Calculated properties

At the RPBE//r2SCAN+rVV10 level, the reaction Cd* + 2 F* + 2 CO(g) → Cd vacancy + CdF2(CO)2(g) at a top Cd atom (originally bonded to 7 F) on (111) CdF2 (1.50 nm² surface cell) (remark: not checked against measurements) shows a ΔE_overall per atom removed of 2.30 eV. At the RPBE at r2SCAN's lattice level, the (C_As–H_i) defect complex in zinc blende AlAs in F-43m (charge -2, C2v symmetry, local vibrational mode: the 2nd highest of 14) shows a harmonic frequency calculated in the 64-atom host supercell with one k-point of 1142 cm^-1.